{"compound": "Ta4Hf3NbC4", "space_group": "P1, No. 1", "method": "PBEsol", "polycrystalline P-wave velocity [km/s]": 5.174, "polycrystalline shear wave velocity [km/s]": 2.839, "θD from the mean sound velocity [K]": 387.5}
{"compound": "CoIn4", "space_group": "Pm-3m, No. 221", "method": "PET-OMat-S (machine-learned potential)", "polycrystalline P-wave velocity [km/s]": 3.423, "polycrystalline shear wave velocity [km/s]": 1.758, "θD from the mean sound velocity [K]": 200.2}
{"compound": "SrCa3Ag", "space_group": "Pm-3m", "method": "PET-OMAD-S (machine-learned potential)", "polycrystalline P-wave velocity [km/s]": 3.698, "polycrystalline shear wave velocity [km/s]": 1.951, "θD from the mean sound velocity [K]": 190.6}
{"compound": "RuPdSi", "space_group": "F-43m", "method": "PET-OMat-S (machine-learned potential)", "polycrystalline P-wave velocity [km/s]": 5.608, "polycrystalline shear wave velocity [km/s]": 2.747, "θD from the mean sound velocity [K]": 371.6}
{"compound": "Ag7P", "space_group": "Fm-3m, No. 225", "method": "GFN1-xTB (tight binding)", "polycrystalline P-wave velocity [km/s]": 4.149, "polycrystalline shear wave velocity [km/s]": 1.614, "θD from the mean sound velocity [K]": 207.2}
{"compound": "Ru2GaAl", "space_group": "Fm-3m, No. 225", "method": "PET-OMAD-S (machine-learned potential)", "polycrystalline P-wave velocity [km/s]": 5.946, "polycrystalline shear wave velocity [km/s]": 3.154, "θD from the mean sound velocity [K]": 443.6}
{"compound": "NaLiMg2B2N4", "space_group": "C222, No. 21", "method": "BLYP", "polycrystalline P-wave velocity [km/s]": 7.378, "polycrystalline shear wave velocity [km/s]": 3.395, "θD from the mean sound velocity [K]": 471.8}
{"compound": "Mg2SnSiO6", "space_group": "R3", "method": "LDA", "polycrystalline P-wave velocity [km/s]": 7.993, "polycrystalline shear wave velocity [km/s]": 4.550, "θD from the mean sound velocity [K]": 705.7}
{"compound": "half-Heusler ZrRhBi", "method": "PET-OMat-S+D3(BJ) (machine-learned potential)", "polycrystalline P-wave velocity [km/s]": 4.772, "polycrystalline shear wave velocity [km/s]": 2.464, "θD from the mean sound velocity [K]": 294.9}
{"compound": "Ti4Pt4SnSi3", "space_group": "P-43m, No. 215", "method": "r2SCAN", "polycrystalline P-wave velocity [km/s]": 5.406, "polycrystalline shear wave velocity [km/s]": 2.823, "θD from the mean sound velocity [K]": 361.6}
{"compound": "LiCu2Si", "space_group": "Fm-3m, No. 225", "system": "P = 5 GPa", "method": "PET-OMAD-S (machine-learned potential)", "polycrystalline P-wave velocity [km/s]": 5.813, "polycrystalline shear wave velocity [km/s]": 3.064, "θD from the mean sound velocity [K]": 458.8}
{"compound": "InGa2AlSbP3", "space_group": "Pm, No. 6", "method": "PET-OMAD-S (machine-learned potential)", "polycrystalline P-wave velocity [km/s]": 5.008, "polycrystalline shear wave velocity [km/s]": 2.732, "θD from the mean sound velocity [K]": 317.5}